## In<sub>2</sub>S<sub>2</sub>Te in I4<sub>1</sub>md, substitutional bromine on the sulfur site, 1 out of 12
r2SCAN-L results
remark: doubtful: it includes the strain energy of another functional's geometry
substitution energy: 0.9 eV

## SrCu2B2O6 in I4/mcm, Sb substituting for Cu, 1 in 8
r²SCAN results
remark: not the ground state
lattice constant a: 8.995 Å
lattice constant c: 6.758 Å
mean distance from the doped site to its 4 nearest neighbours: 2.084 Å
change in volume per atom: 1.135 %

## InPd<sub>2</sub>Zr(110) surface in P4/mmm, 9.6 Å slab
GGA-PBEsol results
surface energy: 1.2 J/m2

## CdNa<sub>2</sub>SiSe<sub>4</sub>(100) surface in I-4, 16.7 Å slab
GGA-PBEsol results
ionization potential: 5.6 eV

## Bi<sub>2</sub>CdK<sub>4</sub> in R-3m
PET-MAD-S 1.6 (machine-learned potential) results
shear modulus (Hill average): 5.21 GPa
Young's modulus (Hill average): 13.65 GPa
elastic constant C11: 25.52 GPa
elastic constant C12: 6.50 GPa
elastic constant C13: 3.23 GPa
elastic constant C33: 31.24 GPa

## SnGaCu<sub>2</sub>La in P4/nmm, neutral copper-on-lanthanum antisite, relative to the pure elements, supercell of 30 atoms
GGA-PBEsol results
formation energy: 4.0 eV

## beta-Mn-type Al<sub>2</sub>Mo<sub>3</sub>C, substitutional iron on the molybdenum site, 1 out of 12
WC results
remark: doubtful: it includes the strain energy of another functional's geometry
substitution energy: 0.3 eV

## BaAgBiS3 in P21/m, neutral Ba antisite on the Bi site, 24-atom cell, from the pure elements
GGA-PBEsol results
formation energy: -2.4 eV

## Ba2LaTaO6 in R-3
evGW0@r2SCAN results
calculated widest gap near the Fermi level: 5.477 eV
calculated gap between filled and empty levels: 5.477 eV

## ZrTeS4 in P2/m, sheet, 4 layers
HISS+SOC results
calculated band gap: 1.7 eV

## ordered In<sub>0.75</sub>Ga<sub>0.25</sub>Te(11-20) surface in R-3m, 6.4 Å slab
HISS results
calculated band gap: 0.0 eV

## Bi<sub>3</sub>In<sub>2</sub>Au<sub>6</sub>Sb in Pm
GGA-PBEsol results
volume: 24 Å³/atom

## Zn<sub>4</sub>Cu<sub>2</sub>Mg in R-3m
BEEF-vdW results
density of states within about 0.2 eV of the Fermi level: 0.193 states/eV per atom

## CuIrRu in P4/nmm
SG4 results
remark: doubtful: it includes the strain energy of another functional's geometry
formation energy: 0.0 eV/atom

## ordered ScSe<sub>0.5</sub>S<sub>0.5</sub> in P6<sub>3</sub>/mmc, substitutional bromine on the selenium site, 1 out of 8
rev-vdW-DF2 results
density of states within about 0.4 eV of the Fermi level: 0.441 states/eV per atom

## SnAg<sub>6</sub>Sb in P-6m2
MACE-MPA-0 (machine-learned potential) results
bulk modulus: 67 GPa

## Sn2Si3 in I-4m2, B substituting for Si (site 1 of 3), 8.33% B
GGA-PBEsol results
calculated gap between filled and empty levels: 0.000 eV

## ZnSb2 in P21/c, (001) surface, 4.3 Å film
GGA-PBEsol results
calculated smallest direct gap: 0.501 eV

## CoTi<sub>3</sub>(100) surface in Imm2, 8.6 Å slab
SevenNet-0 (machine-learned potential) results
remark: doubtful
surface energy: 2.0 J/m2

## GaInV<sub>4</sub>C<sub>2</sub> in P-6m2
GGA-PBEsol results
remark: without LO-TO splitting
highest zone-center phonon: 712 cm-1

## AlBaSiF(100) surface in P4/nmm, 12.6 Å slab
GGA-PBEsol results
surface energy: 0.7 J/m2

## Ga<sub>2</sub>ZnY in P4/mmm, neutral yttrium vacancy, relative to the pure elements, supercell of 32 atoms
LDA results
remark: doubtful: it includes the strain energy of another functional's geometry
formation energy: 3.7 eV

## Ni<sub>8</sub>Hf in I4/mmm
HISS results
magnetic moment: 0.5 μB/atom

## Cd<sub>3</sub>Mg<sub>3</sub>S<sub>2</sub>Se<sub>4</sub> in Cm, neutral magnesium vacancy (site 2 of 3), 36 atoms/cell
r²SCAN results
net spin moment of the cell: 2 μB
largest spin moment on one atom: 0.331 μB